First-principles data

1. orthorhombic Rh2Si2Sr (Fddd): DFT (r2SCAN) interband contribution to ε2 at 3 eV 8.3, interband contribution to ε2 at 5 eV 5.8
2. FeNiP (P4/nmm): DFT (r2SCAN) interband contribution to ε2 at 3 eV 14, interband contribution to ε2 at 5 eV 9.2
3. monoclinic Se2SiTeY4 (P2/m): r²SCAN+rVV10 interband contribution to ε2 at 0.5 eV 10, interband contribution to ε2 at 0.75 eV 5.9, interband contribution to ε2 at 1 eV 6.5, interband contribution to ε2 at 1.25 eV 6.8, interband contribution to ε2 at 1.5 eV 5.9, interband contribution to ε2 at 2 eV 7.5
4. orthorhombic AsHfNb2 (Cmcm): DFT (r2SCAN) interband contribution to ε2 at 3 eV 16, interband contribution to ε2 at 5 eV 12
5. hexagonal MoPRh (P-62m): DFT (r2SCAN) interband contribution to ε2 at 3 eV 17, interband contribution to ε2 at 5 eV 12
6. rhombohedral AgF2Ni (R-3m): r²SCAN+U+rVV10 interband contribution to ε2 at 3 eV 0.79, interband contribution to ε2 at 5 eV 2.5
7. monoclinic Cu2InSr2 (C2/c): DFT (r2SCAN) interband contribution to ε2 at 0.5 eV 82, interband contribution to ε2 at 0.75 eV 51, interband contribution to ε2 at 1 eV 38, interband contribution to ε2 at 1.25 eV 31, interband contribution to ε2 at 1.5 eV 21, interband contribution to ε2 at 2 eV 12
8. La2Ni2Ga (Immm): DFT (r2SCAN) interband contribution to ε2 at 3 eV 15, interband contribution to ε2 at 5 eV 6.1
9. LuCr2Si2 (I4/mmm): DFT (r2SCAN) interband contribution to ε2 at 0.5 eV 7.8, interband contribution to ε2 at 0.75 eV 27, interband contribution to ε2 at 1 eV 25, interband contribution to ε2 at 1.25 eV 18, interband contribution to ε2 at 1.5 eV 13, interband contribution to ε2 at 2 eV 26
10. tetragonal Au6GaMg2 (P4_2/mnm): DFT (r2SCAN) interband contribution to ε2 at 3 eV 6.2, interband contribution to ε2 at 5 eV 4.5
11. orthorhombic Bi2CaO8Ta (Cmmm): DFT (r2SCAN) interband contribution to ε2 at 0.5 eV 1.3, interband contribution to ε2 at 0.75 eV 1.2, interband contribution to ε2 at 1 eV 1.4, interband contribution to ε2 at 1.25 eV 0.69, interband contribution to ε2 at 1.5 eV 0.21, interband contribution to ε2 at 2 eV 0.52
12. Cu2Au (I4/mmm): DFT (r2SCAN) interband contribution to ε2 at 3 eV 6.3, interband contribution to ε2 at 5 eV 5.3
13. orthorhombic BaLaPd10 (Pmmm): DFT (r2SCAN) interband contribution to ε2 at 0.5 eV 42, interband contribution to ε2 at 0.75 eV 31, interband contribution to ε2 at 1 eV 28, interband contribution to ε2 at 1.25 eV 33, interband contribution to ε2 at 1.5 eV 29, interband contribution to ε2 at 2 eV 20
14. tetragonal Bi8Ni3Sr4 (P-4m2): r²SCAN+rVV10 interband contribution to ε2 at 0.5 eV 56, interband contribution to ε2 at 0.75 eV 27, interband contribution to ε2 at 1 eV 15, interband contribution to ε2 at 1.25 eV 12, interband contribution to ε2 at 1.5 eV 9.3, interband contribution to ε2 at 2 eV 6.3
15. monoclinic Au2In5Y4 (P2/m): DFT (r2SCAN) interband contribution to ε2 at 3 eV 13, interband contribution to ε2 at 5 eV 5.8
16. BaCa2Ag4 (Immm): DFT (r2SCAN) interband contribution to ε2 at 0.5 eV 71, interband contribution to ε2 at 0.75 eV 38, interband contribution to ε2 at 1 eV 27, interband contribution to ε2 at 1.25 eV 29, interband contribution to ε2 at 1.5 eV 18, interband contribution to ε2 at 2 eV 8.0
17. Zn4Al3 (C2/m): DFT (r2SCAN) interband contribution to ε2 at 0.5 eV 133, interband contribution to ε2 at 0.75 eV 102, interband contribution to ε2 at 1 eV 86, interband contribution to ε2 at 1.25 eV 66, interband contribution to ε2 at 1.5 eV 54, interband contribution to ε2 at 2 eV 34
18. BaIrPdGa2 (P4/nmm): DFT (r2SCAN) interband contribution to ε2 at 3 eV 9.9, interband contribution to ε2 at 5 eV 4.6
19. hexagonal Ge4Ni6Sr (P-6m2): DFT (r2SCAN) interband contribution to ε2 at 3 eV 11, interband contribution to ε2 at 5 eV 9.0
20. tetragonal Al3Cu4La2Zn (P-4m2): DFT (r2SCAN) interband contribution to ε2 at 0.5 eV 84, interband contribution to ε2 at 0.75 eV 51, interband contribution to ε2 at 1 eV 34, interband contribution to ε2 at 1.25 eV 26, interband contribution to ε2 at 1.5 eV 18, interband contribution to ε2 at 2 eV 10
21. tetragonal B2Hf2MgRu5 (P4/mbm): DFT (r2SCAN) interband contribution to ε2 at 0.5 eV 77, interband contribution to ε2 at 0.75 eV 55, interband contribution to ε2 at 1 eV 34, interband contribution to ε2 at 1.25 eV 24, interband contribution to ε2 at 1.5 eV 17, interband contribution to ε2 at 2 eV 15
22. hexagonal C2Nb4SSn (P-6m2): DFT (r2SCAN) interband contribution to ε2 at 0.5 eV 48, interband contribution to ε2 at 0.75 eV 59, interband contribution to ε2 at 1 eV 49, interband contribution to ε2 at 1.25 eV 42, interband contribution to ε2 at 1.5 eV 31, interband contribution to ε2 at 2 eV 16
23. BaAg2Ga3 (Cmcm): DFT (r2SCAN) interband contribution to ε2 at 3 eV 14, interband contribution to ε2 at 5 eV 4.5
24. hexagonal HfZr8 (P6/mmm): DFT (r2SCAN) interband contribution to ε2 at 3 eV 19, interband contribution to ε2 at 5 eV 7.7